Simulation summary

formula & symmetry & theory & result \\
\hline
orthorhombic La$_{2}$OS$_{2}$ & #62 & DFT (r2SCAN) & mean La on-site force constant 146 N/m; mean O on-site force constant 121 N/m; mean S on-site force constant 87 N/m \\
cubic perovskite CsCaH$_{3}$ & - & DFT (r2SCAN) & mean Cs on-site force constant 33 N/m; mean Ca on-site force constant 88 N/m; mean H on-site force constant 35 N/m \\
Ca2Mn2O2SeS & Cm & DFT (r2SCAN) & mean Ca on-site force constant 101 N/m; mean Mn on-site force constant 144 N/m; mean O on-site force constant 160 N/m; mean Se on-site force constant 106 N/m; mean S on-site force constant 96 N/m \\
orthorhombic BaSn & #63 & DFT (r2SCAN) & mean Ba on-site force constant 47 N/m; mean Sn on-site force constant 66 N/m \\
monoclinic PdSiS$_{3}$ & #12 & r²SCAN+rVV10 & mean Pd on-site force constant 203 N/m; mean Si on-site force constant 290 N/m; mean S on-site force constant 182 N/m \\
monoclinic AgCoF$_{5}$ & #15 & r²SCAN+U & mean Ag on-site force constant 212 N/m; mean Co on-site force constant 347 N/m; mean F on-site force constant 116 N/m \\
Ba3Mn2ZrO9 & P63/mmc & r²SCAN+U & mean Ba on-site force constant 107 N/m; mean Mn on-site force constant 437 N/m; mean Zr on-site force constant 342 N/m; mean O on-site force constant 179 N/m \\
tetragonal Mg$_{4}$AgZn & #97 & DFT (r2SCAN) & mean Mg on-site force constant 53 N/m; mean Ag on-site force constant 80 N/m; mean Zn on-site force constant 74 N/m \\
Ag3CuI4 & I-42m & r²SCAN+rVV10 & mean Ag on-site force constant 41 N/m; mean Cu on-site force constant 48 N/m; mean I on-site force constant 75 N/m \\
FeGaRuO6 & P-31c & r²SCAN+U & mean Fe on-site force constant 140 N/m; mean Ga on-site force constant 239 N/m; mean Ru on-site force constant 551 N/m; mean O on-site force constant 205 N/m \\
orthorhombic CaY$_{2}$O$_{4}$ & #62 & DFT (r2SCAN) & mean Ca on-site force constant 100 N/m; mean Y on-site force constant 258 N/m; mean O on-site force constant 148 N/m \\
Bi2FePd3O8 & P-1 & r²SCAN+U & mean Bi on-site force constant 146 N/m; mean Fe on-site force constant 213 N/m; mean Pd on-site force constant 383 N/m; mean O on-site force constant 192 N/m \\
WBrCl3 & P-1 & r²SCAN+U+rVV10 & mean W on-site force constant 278 N/m; mean Br on-site force constant 107 N/m; mean Cl on-site force constant 101 N/m \\
tetragonal Cs$_{3}$FeBr$_{5}$ & #140 & r²SCAN+U+rVV10 & mean Cs on-site force constant 26 N/m; mean Fe on-site force constant 121 N/m; mean Br on-site force constant 46 N/m \\
orthorhombic C$_{8}$H$_{5}$KO$_{4}$ & #29 & r²SCAN+rVV10 & mean K on-site force constant 43 N/m; mean H on-site force constant 218 N/m; mean C on-site force constant 805 N/m; mean O on-site force constant 444 N/m \\
WRh3 & P63/mmc & DFT (r2SCAN) & mean W on-site force constant 208 N/m; mean Rh on-site force constant 222 N/m \\
orthorhombic SrCa$_{2}$WN$_{4}$ & #61 & DFT (r2SCAN) & mean Sr on-site force constant 93 N/m; mean Ca on-site force constant 124 N/m; mean W on-site force constant 852 N/m; mean N on-site force constant 234 N/m \\
hexagonal Ba$_{2}$CuZn$_{2}$P$_{3}$ & #194 & DFT (r2SCAN) & mean Ba on-site force constant 76 N/m; mean Cu on-site force constant 69 N/m; mean Zn on-site force constant 71 N/m; mean P on-site force constant 110 N/m \\
rhombohedral ZnNiO$_{2}$ & #166 & r²SCAN+U & mean Zn on-site force constant 139 N/m; mean Ni on-site force constant 196 N/m; mean O on-site force constant 152 N/m \\
PdP2 & C2/c & DFT (r2SCAN) & mean Pd on-site force constant 198 N/m; mean P on-site force constant 235 N/m \\
rhombohedral Cu$_{3}$Cr$_{8}$SnS$_{16}$ & #160 & DFT (r2SCAN) & mean Cu on-site force constant 75 N/m; mean Cr on-site force constant 184 N/m; mean Sn on-site force constant 211 N/m; mean S on-site force constant 152 N/m \\
Co2TeO3 & C2/c & r²SCAN+U & mean Co on-site force constant 173 N/m; mean Te on-site force constant 199 N/m; mean O on-site force constant 183 N/m \\
orthorhombic Y$_{3}$CrS$_{6}$ & #58 & DFT (r2SCAN) & mean Y on-site force constant 131 N/m; mean Cr on-site force constant 170 N/m; mean S on-site force constant 122 N/m \\
rhombohedral CsDyS$_{2}$ & #166 & r²SCAN+rVV10 & mean Cs on-site force constant 38 N/m; mean Dy on-site force constant 133 N/m; mean S on-site force constant 95 N/m \\